DFT results

Compound  System  Theory  Remark  Upper bound on the rate constant as log10(k/s⁻¹), 300 °C, 100 Pa N2
gas-phase reaction Ru(acac)2(CO)2 → Ru(acac)(CO)2 + acac  acac: acetylacetonate  a collision-limit estimate on ωB97M-V//PBE0-D3(BJ) with Lindemann falloff  not checked against measurements  -6.4
gas-phase reaction AlH3 → AlH2 + H  -  a collision-limit estimate on CCSD(T)//PBE0-D3(BJ) with Lindemann falloff  not checked against measurements  -20.4
gas-phase reaction CH3N(CH3)CHO → CH3N(CH3)CO + H  -  a collision-limit estimate on r2SCAN-D4//PBE0-D3(BJ) with Lindemann falloff  not checked against measurements  -17.5
the gas-phase reaction WO2Br2 → WO2Br + Br  -  a collision-limit estimate on PBE0-D3(BJ) with Lindemann falloff  not checked against measurements  -18.7